Calculated properties

We ran HSE06 on hemusite (MoSnCu6S8) (strained +5.4% in shear between [110] and [001]) and found that its calculated band gap is 1.7 eV.
We ran HSE06 on ZnS (P63/mmc) and found that its calculated band gap is 2.4 eV. In experiments on ZnS (phase not stated), the band gap is 3.66 eV (300 K, direct).